Calculated properties

| Crystal | Space group | System | Method | Result |
|---|---|---|---|---|
| epsilon-indium monoselenide | P-6m2 | Re substitutional on In (Re_{In}) (site 2 of 2), on 1 of 16 sublattice sites | r2SCAN+D3(BJ) | lattice constant a 4.010 Å; lattice constant c 16.74 Å; mean distance from the doped site to its 4 nearest neighbours 2.458 Å; change in volume per atom -1.457 % |
| cubic IrAsTe | P213 | Sb substitutional on As (Sb_{As}), on 1 of 8 sublattice sites | DFT-r2SCAN | lattice constant a 6.237 Å; mean distance from the doped site to its 4 nearest neighbours 2.633 Å; change in volume per atom 1.613 % |
| FeSi | Pm-3m | Co substituting for Fe, 1 in 16 | DFT-r2SCAN | lattice constant a 2.729 Å; mean distance from the doped site to its 8 nearest neighbours 2.362 Å; change in volume per atom 0.207 % |
| orthorhombic tantalum tungsten nitride Ta3W2N5 | Amm2 | - | DFT-r2SCAN | lattice constant a 2.877 Å; lattice constant b 2.909 Å; lattice constant c 25.15 Å |
| hexagonal ordered W0.8Mo0.2C | P-6m2 | Ta substitutional on W (Ta_{W}) (site 1 of 2), on 1 of 16 sublattice sites | DFT-r2SCAN | lattice constant a 2.917 Å; lattice constant c 14.18 Å; mean distance from the doped site to its 6 nearest neighbours 2.233 Å; change in volume per atom 0.457 % |
| rhombohedral Ga3N2P | R3 | Sn substitutional on Ga (Sn_{Ga}) (next to 3 N and 1 P), on 1 of 12 sublattice sites | DFT-r2SCAN | lattice constant a 5.997 Å; lattice constant c 16.79 Å; mean distance from the doped site to its 4 nearest neighbours 2.342 Å; change in volume per atom 3.050 % |
| RuIrCu2Al8 | P422 | Co substituting for Cu (next to 8 Al and 2 Ru), 1 in 8 | DFT-r2SCAN | lattice constant a 5.942 Å; lattice constant c 5.137 Å; mean distance from the doped site to its 10 nearest neighbours 2.492 Å; change in volume per atom 0.044 % |
| orthorhombic Y-In compound Y2In3 | Fdd2 | Cd substitutional on In (Cd_{In}) (11-fold site), on 1 of 18 sublattice sites | DFT-r2SCAN | lattice constant a 10.79 Å; lattice constant b 15.54 Å; lattice constant c 6.232 Å; mean distance from the doped site to its 11 nearest neighbours 3.257 Å; change in volume per atom -0.141 % |